Simulation summary

| Formula | Space group | System | Functional | Remark | Result | experiment |
|---|---|---|---|---|---|---|
| tetragonal Ta4VWMn2 | P4/mmm | ε_biax = +3% in the (001) plane | r²SCAN | - | strain perpendicular to the (001) plane -2.392 % | - |
| orthorhombic Ag2HgGeSe4 | Pmn2_1 | - | SevenNet-0 (machine-learned potential) | - | E_form -0.23 eV per atom | - |
| cubic Hf2CrMn | Fm-3m | - | HSE06 | - | net magnetization 0.74 μB per atom | - |
| orthorhombic ordered Hf0.75Zr0.25O2 | Amm2 | under biaxial strain of +3% in the (001) plane, other dimensions fixed | evGW0@r2SCAN | - | computed electronic band gap 5.85 eV | - |
| rhombohedral NiAlAsSe | R3m | - | r²SCAN | - | Debye temperature derived from elastic moduli 250.1 K | - |
| RbK4CuSb2 | R-3m | - | rSCAN | - | electron effective mass m* 0.21 m₀ | - |
| orthorhombic silicon(IV) oxide | Ama2 | - | HSE06+BSE | - | ground-state direct-exciton binding energy 1.350 eV; n_BSE(589 nm) 1.523 | SiO2 (amorphous, fused quartz): refractive index 1.46 (visible); SiO2 (α-quartz, P3121): exciton binding energy 0.6 eV (single crystal, approximate, absorption edge minus first exciton peak) |
| trigonal SrCuO6I | P-31c | under biaxial strain of -3% in the (0001) plane, other dimensions fixed | PET-OMat-S (machine-learned potential) | - | strain energy 21.18 meV atom⁻¹; mean biaxial stress (tension positive) -8.597 GPa | - |
| Rb2Ag2SnSe4 | C222 | - | AK13 | - | strong optical absorption onset E_onset at 10 μm⁻¹ 3.529 eV; power reflection coefficient at 589 nm 15.04 %; real part of the complex refractive index at 589 nm 2.265; k (589 nm) 0.053; real part of the complex refractive index at 193 nm 1.678; k (193 nm) 1.001 | - |
| CoNi12Cu3 | P4/mmm | - | EAM (force field) | without LO-TO splitting | ω_max(Γ) 313 1/cm | - |
| palmierite-type barium orthovanadate | - | uniaxially strained by -0.5% along [1-100] | HSE06 | - | computed electronic band gap 5.33 eV | unstrained Ba3V2O8 (rhombohedral, R-3m): optical gap 4.0 eV (fundamental absorption boundary, optical absorption) |
| Co2Ga2Sn | P-3m1 | - | PBEsol | - | bulk modulus K 145 GPa | - |
| orthorhombic Ni3Cu2Ga | Cmmm | - | PBEsol | - | E_form -0.19 eV per atom | - |
| orthorhombic CuFeCoSnGe | Pmma | moments alternating up-down-up-down | PBEsol | - | net magnetization 0.00 μB per atom | - |
| tetragonal BaCaP | P4/nmm | - | mBEEF | - | atomic volume 30.8 A^3/atom | - |
| orthorhombic LaY2ScP4 | Imma | ordered, space group Imma, 62% unlike pairs | PBEsol | - | E_form -1.54 eV per atom | - |